Nb$_{2}$PSbS$_{2}$ [Cm] / DFT (PBEsol) / computed E$_{g}$ 0.00 eV
Li$_{2}$BiSbS$_{4}$ [P4/mmm], 1 + 1 superlattice / MACE-MPA-0 (machine-learned potential) / enthalpy of formation -0.65 eV atom⁻¹
PdNiGeSi [Pmm2] / SevenNet-0 (machine-learned potential) / Hill shear modulus 23.65 GPa / Young's modulus (Voigt–Reuss–Hill average) 67.93 GPa / highest Γ-point phonon frequency of the simulation cell 378.2 cm^-1 / ν$_{H}$ 0.436 / polycrystalline P-wave velocity 5.109 km s⁻¹ / polycrystalline transverse sound velocity 1.722 km s⁻¹
CoNiGeSi [Pm], 2 + 2 superlattice / DFT (PBE) / cell volume per atom 12.7 Å3/atom